At the r2SCAN level, Y2Ni4ZnGe3 in #115 shows an interband ε2 (0.5 eV) of 83, an interband ε2 (0.75 eV) of 38, an interband ε2 (1 eV) of 25, an interband ε2 (1.25 eV) of 18, an interband ε2 (1.5 eV) of 14 and an interband ε2 (2 eV) of 14.

According to r²SCAN+rVV10, SrAg2InSe4 in I-42m has an interband ε2 (0.5 eV) of 0.57, an interband ε2 (0.75 eV) of 1.7, an interband ε2 (1 eV) of 1.1, an interband ε2 (1.25 eV) of 1.3, an interband ε2 (1.5 eV) of 1.2 and an interband ε2 (2 eV) of 2.0.

According to r²SCAN+rVV10, SrAtF in #129 has a field gradient Vzz (F) of -0.57 ×10²¹ V/m² and a field gradient's asymmetry (F) of 0.00.

At the r2SCAN level, Sc5NiPd4 in #123 shows a states at the Fermi level of 0.60 per eV per atom.

At the HSE06 level, AgCo5Se8 in #8 shows a computed band gap of 0.00 eV.

According to r²SCAN+U, Rb3CeY2O6 in C2/m has a formation energy of -2.99 eV per atom.

At the r2SCAN level, Sr3Al2SnGe in Imm2 (remark: metallic, and in good metals electrons carry most of the heat) shows a bulk over shear modulus of 1.37, a longitudinal sound speed of 4.52 km/s, a transverse sound speed of 2.75 km/s, a mean sound speed of 3.04 km/s, a Debye temperature of 291 K and a minimum lattice thermal conductivity of 0.58 W/(m K).

According to r²SCAN+rVV10, CsKTe in #129 has a volume of 46.2 Å³ per atom.

According to r²SCAN+rVV10, SrBi2S4 in #62 has an electrons per atom (filled shells, Bi 6s) of 2.0, a band centre from the valence band top (filled shells, Bi 6s) of -9.82 eV, an electrons per atom (filled shells, Bi 6p) of 2.1, an electrons per atom (filled shells, S 3p) of 4.9 and a band centre from the valence band top (filled shells, S 3p) of -2.10 eV.

At the r2SCAN level, La3Rh9Sn3Si2 in #189 shows a volume of 17.8 Å³ per atom.

According to r2SCAN, CoNi5As in P4/mmm has a mean Bader charge (Co) of 0.29 e, a mean Bader charge (Ni) of -0.01 e and a mean Bader charge (As) of -0.23 e.

At the r2SCAN level, Ti2CrIr2PdAl2 in P-4m2 shows a mean interband ε2 from 800 to 2500 nm of 27.

According to r²SCAN+rVV10, Fe-57 Moessbauer spectrometry of C14H8Fe2N2O8Se2 in #4 has a mean isomer shift against α-iron of -0.18 mm/s.

According to r2SCAN, MgPd6Cu5 in #65 has a permittivity at 633 nm (ε1) of -8.6 and a permittivity at 633 nm (ε2) of 20.

According to r²SCAN+U, Ce2PuO4Se in #123 has a nearest neighbours (Ce–O) of 2.31 Å, a nearest neighbours (Pu–O) of 2.38 Å and a nearest neighbours (Ce–Se) of 3.38 Å.

According to r2SCAN, Pd8ZnAl2 in C2/m has a states at the Fermi level of 0.34 per eV per atom.

At the r2SCAN level, RuInSn in #129 shows a reflectance (450 nm) of 46 %, a reflectance (550 nm) of 40 %, a reflectance (633 nm) of 44 % and a reflectance (650 nm) of 45 %.

At the r2SCAN level, Rb2RhF6 in #164 shows a computed band gap of 0.48 eV.

At the r²SCAN+rVV10 level, Rb2Ce2PaSe6 in C2/m shows a site moments (Ce) of 1.01 μB and a site moments (Pa) of -0.97 μB.

According to r2SCAN, Sc5Pd2Au in #140 has a field gradient Vzz (Pd) of -8.26 ×10²¹ V/m², a field gradient's asymmetry (Pd) of 0.44, a quadrupole coupling size (Pd) of 132 MHz and a highest NQR line (Pd) of 38.2 MHz.

At the r2SCAN level, HoAgPb in #186 shows an elastic constant (C11) of 131 GPa, an elastic constant (C12) of 70.3 GPa, an elastic constant (C13) of 38.4 GPa, an elastic constant (C33) of 108 GPa and an elastic constant (C44) of 45.0 GPa.

According to r2SCAN, Sr3Rh2Ga9 in #71 has an interband ε2 (3 eV) of 12 and an interband ε2 (5 eV) of 7.1.

At the r2SCAN level, HfTi2AgN in #123 shows a largest spin moment within a sphere of 0.33 μB.

At the r²SCAN+rVV10 level, Na4GaBr5 in #12 shows a field gradient Vzz (Ga) of 0.42 ×10²¹ V/m², a field gradient's asymmetry (Ga) of 0.60, a quadrupole coupling size (Ga) of 1.76 MHz and a highest NQR line (Ga) of 0.930 MHz.

According to r²SCAN+rVV10, C6H9N5O4 in #2 has a mean Bader basin volume (C) of 5.8 Å³, a mean Bader basin volume (H) of 3.6 Å³, a mean Bader basin volume (O) of 16.9 Å³ and a mean Bader basin volume (N) of 15.5 Å³.

At the r2SCAN level, AcCuIrO5 in #2 shows a nearest neighbours (Cu–O) of 1.84 Å, a nearest neighbours (Ir–O) of 1.91 Å and a nearest neighbours (Ac–O) of 2.54 Å.

At the r2SCAN level, NiRh2Pt9 in #123 shows a sizes of spin moments (with spin-orbit coupling, Ni) of 1.03 μB, a sizes of spin moments (with spin-orbit coupling, Rh) of 0.75 μB, a sizes of spin moments (with spin-orbit coupling, Pt) of 0.31 μB and a net spin moment (with spin-orbit coupling) of 5.10 μB per formula unit.

According to r2SCAN, CrNiIr2 in #139 has a resistivity times mean free path along worst axis of 7.99 ×10⁻¹⁶ Ω m² and a spin polarisation of current of 28 %.

At the r2SCAN level, CePtAl2 in #63 shows a nearest neighbours (Pt–Al) of 2.54 Å and a nearest neighbours (Ce–Pt) of 3.06 Å.

At the r²SCAN+rVV10 shifted to the HSE06 gap level, VS2Br2 in #12 shows a refractive index at long wavelengths of 2.45, an electronic permittivity of 6.02, a refractive index at 589 nm of 2.64, a birefringence at long wavelengths of 0.210, a birefringence at 589 nm of 0.291 and an onset of direct absorption at 1 per μm of 2.66 eV.

According to r2SCAN, Li2MgPd2In2 in #166 has a resistivity times mean free path along worst axis of 13.3 ×10⁻¹⁶ Ω m².

At the r2SCAN level, Zr3PtC in #63 shows an elastic constant (C11) of 284 GPa, an elastic constant (C12) of 125 GPa, an elastic constant (C13) of 99.9 GPa, an elastic constant (C22) of 240 GPa, an elastic constant (C23) of 112 GPa and an elastic constant (C33) of 285 GPa.